DFT results

* Sc3Ga5O12 (space group Ia-3d, No. 230): G0W0@r2SCAN (with r2SCAN's spin-orbit coupling added) calculated lowest direct energy gap at the G0W0 level including spin–orbit interaction 6.28 eV, calculated Eg,dir − Eg (G0W0+SOC) 0.00 eV
* AgIn3P2Te2 (space group P-4m2, No. 115): G0W0@r2SCAN (with r2SCAN's spin-orbit coupling added) calculated lowest direct energy gap at the G0W0 level including spin–orbit interaction 0.60 eV, calculated Eg,dir − Eg (G0W0+SOC) 0.00 eV
* ScAl3N4 (space group Cm, No. 8): G0W0@r2SCAN calculated lowest direct energy gap at the G0W0 level including spin–orbit interaction 5.57 eV, calculated Eg,dir − Eg (G0W0+SOC) 0.14 eV
* La3AgSiSe7 (space group P6_3, No. 173): G0W0@r2SCAN (with r2SCAN's spin-orbit coupling added) calculated lowest direct energy gap at the G0W0 level including spin–orbit interaction 2.78 eV, calculated Eg,dir − Eg (G0W0+SOC) 0.28 eV
* Cd3TeS2 (space group Fdd2, No. 43): G0W0@r2SCAN (with r2SCAN's spin-orbit coupling added) calculated lowest direct energy gap at the G0W0 level including spin–orbit interaction 1.82 eV, calculated Eg,dir − Eg (G0W0+SOC) 0.00 eV
* Zn3WN4 (space group Pmn21): G0W0@r2SCAN (with r2SCAN's spin-orbit coupling added) calculated lowest direct energy gap at the G0W0 level including spin–orbit interaction 4.03 eV, calculated Eg,dir − Eg (G0W0+SOC) 0.24 eV
* Ba3In2O5F2 (space group I4/mmm, No. 139): G0W0@r2SCAN (with r2SCAN's spin-orbit coupling added) calculated lowest direct energy gap at the G0W0 level including spin–orbit interaction 4.93 eV, calculated Eg,dir − Eg (G0W0+SOC) 0.98 eV
* CuAu-I GaAlAs2: G0W0@r2SCAN (with r2SCAN's spin-orbit coupling added) calculated lowest direct energy gap at the G0W0 level including spin–orbit interaction 2.11 eV, calculated Eg,dir − Eg (G0W0+SOC) 0.09 eV
* Ga2SiTe (space group I-42d, No. 122): G0W0@r2SCAN (with r2SCAN's spin-orbit coupling added) calculated lowest direct energy gap at the G0W0 level including spin–orbit interaction 1.54 eV, calculated Eg,dir − Eg (G0W0+SOC) 0.12 eV
* Ga4SnSb2Se (space group I-42m): G0W0@r2SCAN (with r2SCAN's spin-orbit coupling added) calculated lowest direct energy gap at the G0W0 level including spin–orbit interaction 0.49 eV, calculated Eg,dir − Eg (G0W0+SOC) 0.00 eV
* AgZn2AlS4 (space group I-42m): G0W0@r2SCAN (with r2SCAN's spin-orbit coupling added) calculated lowest direct energy gap at the G0W0 level including spin–orbit interaction 3.39 eV, calculated Eg,dir − Eg (G0W0+SOC) 0.00 eV
* Ag2HgSiTeSe3 (space group Cm, No. 8): G0W0@r2SCAN (with r2SCAN's spin-orbit coupling added) calculated lowest direct energy gap at the G0W0 level including spin–orbit interaction 0.86 eV, calculated Eg,dir − Eg (G0W0+SOC) 0.00 eV